Calculated properties

| Compound | Case | Functional | Remark | Bader charge on Ni in the ground state [e] | q_Bader(Ni) with the core hole (hole charge included) [e] |
|---|---|---|---|---|---|
| bare NiAl(110) | surface Ni atom (bonded to H, 6 Al and 4 Ni; 0.2 Å below the adsorbate-free surface's top heavy atom; one of 2 alike) beside reacted HBr (split into Br (on Al and Ni) and H (on Ni)), coverage 1.08 per nm² | r²SCAN on r²SCAN+rVV10 geometries | other products may be lower | -1.46 | -0.69 |
| pristine NiSi(010) in the Pnma setting with b as the smallest lattice parameter | surface Ni atom (bonded to 4 Si, and to 2 C of the adsorbate; 0.2 Å above the adsorbate-free surface's top heavy atom) beside intact adsorbed benzene, at a coverage of 0.89/nm² | r²SCAN on r²SCAN+rVV10 geometries | the thin slab distorts; the surface is metastable, as it has a lower form | -0.33 | 0.01 |